When a two-dimensional (2D) nanosheet of Ga2In6TeSe7 [Cm] (layer number N = 1) is calculated with TM (remark: doubtful), the ionization energy is 5.83 eV.

We ran HSE on ordered Ba0.75Sr0.25(11-20) surface [P-6m2] (t_film = 8.6 Å) (remark: doubtful) and found that its density of states within about 0.2 eV of the Fermi level is 1.130 states/eV per atom.

We ran mBEEF on Zn replacing Li (Zn_Li) in LiK2Sb [Cmcm] (1/8 substitution) (remark: doubtful: the moment doesn't fit the electron count, so bands are partly filled on this k-mesh) and found that its net spin moment of the cell is 0.750 μB and its largest spin moment on one atom is 0.059 μB.

We ran GGA-PBEsol on neutral Kr at an interstitial site (Kr_i) in anti-PbCl2-type cesium sulfide (supercell of 48 atoms) and found that its computed widest gap near the Fermi level is 2.276 eV and its computed gap between filled and empty levels is 2.276 eV.

When the (11-20) surface of AlGeP [P3m1] (3.9 Å film) is calculated with DFT-LDA, the computed smallest direct gap is 1.155 eV.

We ran mTASK on W replacing Ti (W_Ti) (next to 6 C) in In2Ti8C3N3 [P-3m1] (doped with 12.5% tungsten) and found that its density of states within about 0.4 eV of the Fermi level is 0.354 states/eV per atom.

We ran HSE on B replacing Si (B_Si) (site 4 of 8) in SnGeSi4 [Pm] (1/16 substitution) (remark: doubtful: it includes the strain energy of another functional's geometry) and found that its substitution energy is 1.00 eV.

We ran r²SCAN on VZrS4(010) surface [Pc] (t_film = 6.0 Å) and found that its mean distance to the nearest neighbour is 2.292 Å, its distance between the film's outermost nuclei is 5.429 Å and its shortest distance between two atoms is 2.107 Å.

When NiAgRuCu2Al5 [Cm] is calculated with GGA-PBEsol, the formation energy is -0.30 eV/atom.

When Ba substituting for Ca in cubic CaSiO3 perovskite [Pm-3m] (1 in 8) is calculated with r²SCAN, the lattice constant a is 3.601 Å, the mean distance from the doped site to its 12 nearest neighbours is 2.620 Å and the change in volume per atom is 2.509 %.

We ran r2SCAN+D3(BJ) on a two-dimensional (2D) nanosheet of Li2H6PtO6 [P-3] (layer number N = 1) and found that its formation energy is -1.20 eV/atom.

We ran HISS on AgPt5Mg6(001) surface [P2/m] (t_film = 6.8 Å) and found that its computed band gap is 0.00 eV.

When a slab cut parallel to the (100) plane of Ni2BaSi (thickness ≈ 10 Å, Sr substituted for the outermost Ba) is calculated with HSE, the work function is 3.17 eV.

When As substituting for Bi in MgBi2O6 [P42/mnm] (1 in 8) is calculated with HSE, the computed widest gap near the Fermi level is 1.185 eV and the computed gap between filled and empty levels is 1.185 eV. Measurements on MgBi2O6 (P42/mnm) find a band gap of 1.8 eV (approximate, n-type conducting).

When neutral Au on the Sc site (Au_Sc) in AuScBaSe3 [P21/m] (supercell size: 24 atoms, reference: pure elements) is calculated with HSE (remark: doubtful: it includes the strain energy of another functional's geometry), the formation energy is 6.58 eV.

We ran HSEsol on AlHf2C MAX phase(11-20) surface (t_film = 8.1 Å) (remark: doubtful: it includes the strain energy of another functional's geometry) and found that its surface energy is 2.64 J/m2.

We ran GGA-PBEsol on Gd replacing Ca (Gd_Ca) in Ru2Ca2O7 [I41/amd] (1/8 substitution) (remark: doubtful) and found that its density of states within about 0.4 eV of the Fermi level is 0.562 states/eV per atom and its net spin moment of the cell is 8.381 μB.

When TaNb4 [I4/m] is calculated with PET-MAD-S 1.6 (machine-learned potential), the lowest optical phonon at the zone centre (negative if imaginary) is 104.9 cm⁻¹.

When Ca3CuN2S [P4/mmm] is calculated with HSE, the net magnetic moment is 0.14 μB/atom.

We ran GGA-PBEsol on SnInY4C2 [P-6m2] and found that its formation energy is -0.53 eV/atom.

When a neutral vacancy on the Sr sublattice (V_Sr) in AlIr2HfSr [I-4m2] (supercell of 25 atoms) is calculated with HSE, the density of states within about 0.4 eV of the Fermi level is 0.396 states/eV per atom.

We ran r²SCAN on Bi replacing Ta (Bi_Ta) in Mn4TaHf3 [P4/mmm] (1/4 substitution) and found that its spin polarisation near the Fermi level is -71.18 % and its largest spin moment on one atom is 1.142 μB.

When Sn replacing Zr (Sn_Zr) in zirconia [P42/nmc] (1/16 substitution) is calculated with HSE, the computed widest gap near the Fermi level is 5.736 eV and the computed gap between filled and empty levels is 5.736 eV. As measured, undoped ZrO2 (tetragonal, P42/nmc) has a band gap of 5.8 eV.

When Hf4SSeTe6 [Pm] is calculated with rVV10, the bulk modulus is 34 GPa.